First-principles data

When a Zn atom (bonded to 4 O; 3.75 Å from the defect) at an O vacancy (charge 0; the missing O was bonded to 2 Ga and 1 Zn; nearest metals Ga at 2.1 Å, Ga at 2.4 Å, Zn at 2.6 Å, In at 3.6 Å and In at 3.6 Å) in underdense amorphous InGaZnO4 of density 4.75 g/cm³ is calculated with DFT (r2SCAN) (remark: not checked against measurements; a learned potential made the glass; with the core hole its sign may differ), the initial-state Zn 1s core-level binding energy shift relative to the Zn average in the defect-free film is 0.53 eV and the initial-state contribution to the Zn 1s binding energy shift, referenced to the same atom with no defect present is 0.03 eV.